[r2SCAN] Pd₅PtGa₂ (Pbam): plasma frequency = 4.36 eV, rms Fermi velocity = 3.58 ×10⁵ m/s, resistivity times mean free path = 10.7 ×10⁻¹⁶ Ω m², lowest plasma frequency = 4.15 eV, highest plasma frequency = 4.52 eV, resistivity times mean free path along best axis = 10.1 ×10⁻¹⁶ Ω m²
[r2SCAN] Ti₄RhPd (Cmmm): plasma frequency = 4.01 eV, rms Fermi velocity = 3.93 ×10⁵ m/s, resistivity times mean free path = 12.8 ×10⁻¹⁶ Ω m², lowest plasma frequency = 3.52 eV, highest plasma frequency = 4.37 eV, resistivity times mean free path along best axis = 11.7 ×10⁻¹⁶ Ω m²
[r2SCAN] LaCuAl₃ (I-4m2): plasma frequency = 4.24 eV, rms Fermi velocity = 6.83 ×10⁵ m/s, resistivity times mean free path = 19.7 ×10⁻¹⁶ Ω m², lowest plasma frequency = 3.54 eV, highest plasma frequency = 4.55 eV, resistivity times mean free path along best axis = 18.3 ×10⁻¹⁶ Ω m²
[r2SCAN] YRhP (P-6m2): plasma frequency = 5.08 eV, rms Fermi velocity = 5.91 ×10⁵ m/s, resistivity times mean free path = 12.2 ×10⁻¹⁶ Ω m², lowest plasma frequency = 2.54 eV, highest plasma frequency = 5.96 eV, resistivity times mean free path along best axis = 9.40 ×10⁻¹⁶ Ω m²
[r2SCAN] HfTi₂Ni₃PdAs₄ (Pm): plasma frequency = 0.98 eV, rms Fermi velocity = 2.09 ×10⁵ m/s, resistivity times mean free path = 113 ×10⁻¹⁶ Ω m², lowest plasma frequency = 0.80 eV, highest plasma frequency = 1.09 eV, resistivity times mean free path along best axis = 84.8 ×10⁻¹⁶ Ω m²
[r2SCAN] Eu2Fe2Ge2C (C2/m): plasma frequency = 1.67 eV, rms Fermi velocity = 1.62 ×10⁵ m/s, resistivity times mean free path = 31.6 ×10⁻¹⁶ Ω m², lowest plasma frequency = 1.22 eV, highest plasma frequency = 2.09 eV, resistivity times mean free path along best axis = 20.4 ×10⁻¹⁶ Ω m²
[r2SCAN] ScMnRh₆ (P4/mmm): plasma frequency = 4.01 eV, rms Fermi velocity = 3.39 ×10⁵ m/s, resistivity times mean free path = 11.6 ×10⁻¹⁶ Ω m², lowest plasma frequency = 3.91 eV, highest plasma frequency = 4.06 eV, resistivity times mean free path along best axis = 11.4 ×10⁻¹⁶ Ω m²
[r2SCAN+rVV10] Sb3Se2 (R-3m): plasma frequency = 4.13 eV, rms Fermi velocity = 5.53 ×10⁵ m/s, resistivity times mean free path = 17.1 ×10⁻¹⁶ Ω m², lowest plasma frequency = 4.12 eV, highest plasma frequency = 4.14 eV, resistivity times mean free path along best axis = 16.7 ×10⁻¹⁶ Ω m²
[r2SCAN] Ba₂CuZn₇ (P-4m2): plasma frequency = 4.41 eV, rms Fermi velocity = 5.45 ×10⁵ m/s, resistivity times mean free path = 15.1 ×10⁻¹⁶ Ω m², lowest plasma frequency = 3.80 eV, highest plasma frequency = 4.69 eV, resistivity times mean free path along best axis = 13.2 ×10⁻¹⁶ Ω m²
[r2SCAN] MnAu₅ (P-62m): plasma frequency = 5.89 eV, rms Fermi velocity = 8.60 ×10⁵ m/s, resistivity times mean free path = 12.8 ×10⁻¹⁶ Ω m², lowest plasma frequency = 5.49 eV, highest plasma frequency = 6.62 eV, resistivity times mean free path along best axis = 10.7 ×10⁻¹⁶ Ω m²
[r2SCAN] Nb₃MoGa₂C₂ (P3m1): plasma frequency = 4.14 eV, rms Fermi velocity = 4.77 ×10⁵ m/s, resistivity times mean free path = 15.5 ×10⁻¹⁶ Ω m², lowest plasma frequency = 1.85 eV, highest plasma frequency = 4.90 eV, resistivity times mean free path along best axis = 11.4 ×10⁻¹⁶ Ω m²
[r2SCAN] Sr₂AuIn₂ (Amm2): plasma frequency = 4.33 eV, rms Fermi velocity = 6.90 ×10⁵ m/s, resistivity times mean free path = 19.1 ×10⁻¹⁶ Ω m², lowest plasma frequency = 2.92 eV, highest plasma frequency = 5.17 eV, resistivity times mean free path along best axis = 14.2 ×10⁻¹⁶ Ω m²
[r2SCAN] MgNb₃Ru₄ (I4/mmm): plasma frequency = 3.41 eV, rms Fermi velocity = 4.09 ×10⁵ m/s, resistivity times mean free path = 18.8 ×10⁻¹⁶ Ω m², lowest plasma frequency = 2.46 eV, highest plasma frequency = 3.80 eV, resistivity times mean free path along best axis = 15.4 ×10⁻¹⁶ Ω m²
[r2SCAN+rVV10] MnTi₄S₈ (P-3m1): plasma frequency = 1.42 eV, rms Fermi velocity = 2.37 ×10⁵ m/s, resistivity times mean free path = 63.8 ×10⁻¹⁶ Ω m², lowest plasma frequency = 0.40 eV, highest plasma frequency = 1.71 eV, resistivity times mean free path along best axis = 44.3 ×10⁻¹⁶ Ω m²
[r2SCAN] Sr2Pd6GaGe (C2/m): plasma frequency = 3.40 eV, rms Fermi velocity = 5.44 ×10⁵ m/s, resistivity times mean free path = 24.9 ×10⁻¹⁶ Ω m², lowest plasma frequency = 3.02 eV, highest plasma frequency = 3.83 eV, resistivity times mean free path along best axis = 20.2 ×10⁻¹⁶ Ω m²
[r2SCAN] Ta₂BSb (P6₃/mmc): plasma frequency = 3.16 eV, rms Fermi velocity = 4.77 ×10⁵ m/s, resistivity times mean free path = 24.9 ×10⁻¹⁶ Ω m², lowest plasma frequency = 2.84 eV, highest plasma frequency = 3.73 eV, resistivity times mean free path along best axis = 17.7 ×10⁻¹⁶ Ω m²
[r2SCAN] Hf₄GeAs₇ (Pm): plasma frequency = 2.61 eV, rms Fermi velocity = 5.24 ×10⁵ m/s, resistivity times mean free path = 40.4 ×10⁻¹⁶ Ω m², lowest plasma frequency = 0.99 eV, highest plasma frequency = 3.42 eV, resistivity times mean free path along best axis = 24.6 ×10⁻¹⁶ Ω m²
[r2SCAN] FeNiRhGa (F-43m): plasma frequency = 5.67 eV, rms Fermi velocity = 4.00 ×10⁵ m/s, resistivity times mean free path = 8.78 ×10⁻¹⁶ Ω m², spin polarisation of current = 76 %
[r2SCAN] YAcCo₄B₄ (P4/mmm): plasma frequency = 3.22 eV, rms Fermi velocity = 3.51 ×10⁵ m/s, resistivity times mean free path = 18.2 ×10⁻¹⁶ Ω m², lowest plasma frequency = 3.10 eV, highest plasma frequency = 3.46 eV, resistivity times mean free path along best axis = 16.4 ×10⁻¹⁶ Ω m²
[r2SCAN] CaRhCu (Imma): plasma frequency = 3.74 eV, rms Fermi velocity = 3.76 ×10⁵ m/s, resistivity times mean free path = 14.4 ×10⁻¹⁶ Ω m², lowest plasma frequency = 3.14 eV, highest plasma frequency = 4.43 eV, resistivity times mean free path along best axis = 11.5 ×10⁻¹⁶ Ω m²
[r2SCAN] CaRhZn₂Ga (Imm2): plasma frequency = 4.73 eV, rms Fermi velocity = 5.58 ×10⁵ m/s, resistivity times mean free path = 12.9 ×10⁻¹⁶ Ω m², lowest plasma frequency = 4.44 eV, highest plasma frequency = 4.95 eV, resistivity times mean free path along best axis = 11.8 ×10⁻¹⁶ Ω m²
[r2SCAN] Ni6Ir2Si (C2/m): plasma frequency = 3.91 eV, rms Fermi velocity = 2.79 ×10⁵ m/s, resistivity times mean free path = 11.0 ×10⁻¹⁶ Ω m², lowest plasma frequency = 3.51 eV, highest plasma frequency = 4.33 eV, resistivity times mean free path along best axis = 9.66 ×10⁻¹⁶ Ω m²
[r2SCAN] Fe4Ni2GeSi (P-4m2): plasma frequency = 5.84 eV, rms Fermi velocity = 5.87 ×10⁵ m/s, resistivity times mean free path = 10.3 ×10⁻¹⁶ Ω m², lowest plasma frequency = 5.74 eV, highest plasma frequency = 5.90 eV, resistivity times mean free path along best axis = 10.1 ×10⁻¹⁶ Ω m²
[r2SCAN] Y₂RhGe₂ (C2/m): plasma frequency = 2.78 eV, rms Fermi velocity = 3.91 ×10⁵ m/s, resistivity times mean free path = 27.0 ×10⁻¹⁶ Ω m², lowest plasma frequency = 2.22 eV, highest plasma frequency = 3.43 eV, resistivity times mean free path along best axis = 20.7 ×10⁻¹⁶ Ω m²
[r2SCAN] CaRhIrGa₂ (P4/nmm): plasma frequency = 3.86 eV, rms Fermi velocity = 5.55 ×10⁵ m/s, resistivity times mean free path = 19.2 ×10⁻¹⁶ Ω m², lowest plasma frequency = 2.81 eV, highest plasma frequency = 4.29 eV, resistivity times mean free path along best axis = 15.7 ×10⁻¹⁶ Ω m²
[r2SCAN] La₆FeCu₂ (P2₁/c): plasma frequency = 1.85 eV, rms Fermi velocity = 1.95 ×10⁵ m/s, resistivity times mean free path = 30.6 ×10⁻¹⁶ Ω m², lowest plasma frequency = 1.76 eV, highest plasma frequency = 1.93 eV, resistivity times mean free path along best axis = 29.0 ×10⁻¹⁶ Ω m²
[r2SCAN] Co₃Pd₅ (Cmmm): plasma frequency = 5.67 eV, rms Fermi velocity = 5.20 ×10⁵ m/s, resistivity times mean free path = 10.6 ×10⁻¹⁶ Ω m², lowest plasma frequency = 5.56 eV, highest plasma frequency = 5.81 eV, resistivity times mean free path along best axis = 9.55 ×10⁻¹⁶ Ω m²
[r2SCAN] CoTi6N3 (P21/m): plasma frequency = 1.70 eV, rms Fermi velocity = 1.65 ×10⁵ m/s, resistivity times mean free path = 30.4 ×10⁻¹⁶ Ω m², lowest plasma frequency = 1.29 eV, highest plasma frequency = 2.03 eV, resistivity times mean free path along best axis = 22.3 ×10⁻¹⁶ Ω m²
[r2SCAN] ScNb₃Fe₈ (R3m): plasma frequency = 2.93 eV, rms Fermi velocity = 2.36 ×10⁵ m/s, resistivity times mean free path = 15.5 ×10⁻¹⁶ Ω m², lowest plasma frequency = 2.67 eV, highest plasma frequency = 3.04 eV, resistivity times mean free path along best axis = 14.3 ×10⁻¹⁶ Ω m²
[r2SCAN] Pd₅ZnAl₆ (P2/m): plasma frequency = 6.62 eV, rms Fermi velocity = 9.95 ×10⁵ m/s, resistivity times mean free path = 11.5 ×10⁻¹⁶ Ω m², lowest plasma frequency = 6.20 eV, highest plasma frequency = 7.05 eV, resistivity times mean free path along best axis = 10.2 ×10⁻¹⁶ Ω m²
[r2SCAN] Ba₆Rh₂Au (C2/m): plasma frequency = 1.89 eV, rms Fermi velocity = 2.82 ×10⁵ m/s, resistivity times mean free path = 41.7 ×10⁻¹⁶ Ω m², lowest plasma frequency = 1.68 eV, highest plasma frequency = 2.10 eV, resistivity times mean free path along best axis = 33.6 ×10⁻¹⁶ Ω m²
[r2SCAN] Chevrel-phase SmMo₆S₈: plasma frequency = 1.45 eV, rms Fermi velocity = 1.97 ×10⁵ m/s, resistivity times mean free path = 47.3 ×10⁻¹⁶ Ω m², lowest plasma frequency = 1.07 eV, highest plasma frequency = 2.01 eV, resistivity times mean free path along best axis = 24.1 ×10⁻¹⁶ Ω m²